DFT results

PBEsol gives Si at an interstitial site in InP (defect charge of +2) a silicon–phosphorus distance for the 4 closest phosphorus neighbors of 2.44 angstrom, a Si–P bond-stretching force constant (4 nearest P neighbours) of 2.2 eV/Å², a silicon–indium distance for the 6 closest indium neighbors of 3.14 angstrom and a Si–In bond-stretching force constant (6 nearest In neighbours) of 2.1 eV/Å².